DFT results

[MS1] PbCd2SeS2 in Cm: m_h* (harmonic average over directions) = 1.342 m_0
[r²SCAN+D3(BJ)] MgZnGeO4 in Imma: m_h* (harmonic average over directions) = 0.944 m_0